DFT results

Pd₁₂AuIn₃ (space group P4/mmm, No. 123), Ge(In) (site 2 of 2), 1 in 6
functional: r2SCAN+SOC
remark: doubtful: it includes the strain energy of another functional's geometry
ΔE_sub: 0.65 eV

TiMnRhGe (space group F-43m), (110) surface, 8.4 Å film
functional: HSE06
remark: doubtful
net magnetization: 0.37 μ_B/atom

CdZnSSe (space group Pmm2, No. 25), V(Zn) (q = 0) (site 3 of 3), 24-atom cell, from the pure elements
functional: PBEsol
defect formation enthalpy ΔH_f: 3.62 eV

ZrBi (space group P4/nmm, No. 129), Cᵢ (q = 0), 32-atom cell
functional: r2SCAN
density of states within about 0.4 eV of the Fermi energy: 0.551 states/eV per atom

(110)-oriented ScRhCuAl surface (space group F4̄3m, No. 216), 6.5 Å film
functional: PBEsol
density of states within about 0.2 eV of the Fermi energy: 0.624 states/eV per atom

Al₂BPAs₂ (space group P3m1, No. 156)
functional: r2SCAN
single-crystal elastic constant C13: 46.19 GPa
single-crystal elastic constant C33: 219.6 GPa
single-crystal elastic constant C44: 47.28 GPa
Voigt-Reuss-Hill Poisson ratio ν_VRH: 0.257
empirically predicted hardness H_V: 7.729 GPa
polycrystalline P-wave velocity: 6.634 km s⁻¹

MgNiSi (space group P4/nmm, No. 129), Ni(Mg) (q = 0), 48-atom cell, from the pure elements
functional: r2SCAN+rVV10
defect formation enthalpy ΔH_f: 1.01 eV

K₂NaGaI₄ (space group P2/m, No. 10), Se(I) (next to 2 Ga, 3 K and 1 Na), 6.25% Se
functional: HSE06
remark: doubtful: the cell's symmetry or starting geometry may have kept it from a lower structure
calculated largest energy gap near the Fermi level: 2.526 eV
calculated highest occupied to lowest unoccupied eigenvalue gap: 0.574 eV
maximum spin magnetic moment on a single atom: 0.223 μB

Sc₄TiO₄Se₄ (space group C2/m, No. 12)
functional: HSE06
remark: doubtful: it includes the strain energy of another functional's geometry
ΔE_f: -2.68 eV/atom

Ca₂MoN₃ (space group P1̄, No. 2), S(N) (site 2 of 3), 1 in 18
functional: r2SCAN
a-axis length: 5.889 angstrom
b-axis length: 6.015 angstrom
c lattice constant: 6.560 angstrom
⟨d_NN⟩ (dopant site, 2-fold coordination): 2.370 angstrom
ΔV/V (per-atom volumes): 3.305 %

Mn₁₀FeOs (space group P1, No. 1)
functional: r2SCAN
remark: doubtful: a missing or small moment may come from starting with too little spin, or none
ΔE_f: 0.46 eV/atom

(112̄0)-oriented PdAuIn surface (space group R3̄m, No. 166), 6.6 Å film
functional: HSEsol+SOC
calculated band gap: 0.00 eV

Mn₂SCl₂ (space group C2/m, No. 12), Cl(S) (q = 0), 30-atom cell, from the pure elements
functional: r2SCAN
remark: doubtful: it includes the strain energy of another functional's geometry
defect formation enthalpy ΔH_f: 1.13 eV

PtSeTe (space group P2₁/m, No. 11), P(Te), 25% P
functional: optB88-vdW
density of states within about 0.4 eV of the Fermi energy: 0.289 states/eV per atom

Ca₅Ga₂Al (space group Fmmm, No. 69)
functional: r2SCAN
a-axis length: 11.34 angstrom
b-axis length: 11.34 angstrom
c lattice constant: 14.88 angstrom

MgIrP (space group Pnma, No. 62)
functional: r2SCAN
density of states within about 0.4 eV of the Fermi energy: 0.301 states/eV per atom

La2Ni2Ga (space group P4/mbm), (100) surface, 3.6 Å film
functional: r2SCAN
surface formation energy: 1.03 J/m^2

Sr2CuNiGeSi (space group Pmm2)
functional: MACE-MPA-0 (machine-learned potential)
remark: doubtful: it relaxed to a cell whose proportions differ from the given one's by over 8%
enthalpy of mixing ΔH_mix from the P4mm end members Sr₂Ni₂GeSi and Sr₂Cu₂GeSi: 16.12 meV per atom

CsMnVCl6 (space group P312), (11-20) surface, 12.6 Å film
functional: WC
density of states within about 0.2 eV of the Fermi energy: 0.531 states/eV per atom
near-E_F spin polarization: 100 %
maximum spin magnetic moment on a single atom: 4.599 μB

Rb2CdCl2Br2 (space group I4/mmm), neutral Rb vacancy, 35-atom cell, from the pure elements
functional: PBEsol
defect formation enthalpy ΔH_f: 4.85 eV

Ba4SeSTe2 (space group Pmm2)
functional: PBEsol
bulk modulus: 37 GPa

W₂B (ditungsten boride) (space group I4/mcm, No. 140), (101) surface plane, 7.2 Å film
functional: PBEsol
density of states within about 0.2 eV of the Fermi energy: 0.573 states/eV per atom

Ti₂SiAsTe₂, As(Ti) (q = 0) in a sheet, 24-atom cell
functional: LDA
density of states within about 0.4 eV of the Fermi energy: 0.384 states/eV per atom

ZrTiSiGe (space group Pm)
functional: vdW-DF3-opt2
density of states within about 0.2 eV of the Fermi energy: 0.376 states/eV per atom